DFT results

Crystal  Space group  System  Theory  Cutoff frequency for 50% of the phonon heat transport [cm^-1]  Cutoff frequency for 90% of the phonon heat transport [cm^-1]
Hg2SnSiAs4  I-4  at 600 K  r²SCAN+rVV10  36  93